Computed values

According to r²SCAN+D3(BJ)-ATM, Al2PAs (I-42d) (remark: doubtful: it includes the strain energy of another functional's geometry) has an enthalpy of formation of -0.7 eV atom⁻¹.
At the OFR2 level, AlCrIn$_2$O$_6$ (#146) shows a net magnetization of 0.3 μB/atom.
At the HSE06 hybrid DFT level, a neutral gold antisite on the aluminum site (site 1 of 4) in Al$_8$Au$_4$CaSi (#99) (28-atom supercell, referenced to the pure elements) (remark: doubtful: it includes the strain energy of another functional's geometry) shows a ΔE$_f$ of -0.1 eV.
According to HSE06 hybrid DFT, a (10$\bar{1}$0)-oriented surface of AlLa$_6$Sb$_2$ (#189) (slab thickness = 7.3 Å) has a D(E) averaged from about 0.2 eV below to about 0.2 eV above E$_F$ of 1.488 states/eV per atom.
According to DFT (PBEsol), Au$_2$NiLa (#63) has an enthalpy of formation of -0.6 eV atom⁻¹.
At the DFT (PBEsol) level, Ga$_2$PtMg$_6$ (#189) shows an enthalpy of formation of -0.3 eV atom⁻¹.
According to DFT (PBEsol), Zn substituting for Mg in Ca2MgPt4Al3 (P-4m2) (1 in 4) has a substitution energy of 0.1 eV.
According to r2SCAN meta-GGA, a (100)-oriented surface of Al$_3$CuPt$_4$ (#69) (slab thickness = 5.9 Å) has a surface energy γ of 1.8 J/m2.
According to HSE06 hybrid DFT, La$_2$AsSb (#194) (remark: doubtful: it includes the strain energy of another functional's geometry) has an enthalpy of formation of -1.6 eV atom⁻¹.
At the DFT-LDA level, Ti10AlGa (C2/m) shows a D(E) averaged from about 0.4 eV below to about 0.4 eV above E$_F$ of 1.323 states/eV per atom.
At the r2SCAN meta-GGA level, GaAgSc$_2$ (#123) shows a D(E) averaged from about 0.4 eV below to about 0.4 eV above E$_F$ of 0.668 states/eV per atom.
According to HSE06 hybrid DFT, a (11$\bar{2}$0)-oriented surface of In$_2$Pd$_4$ZrHf (#187) (slab thickness = 4.5 Å) has a work function of 4.4 eV.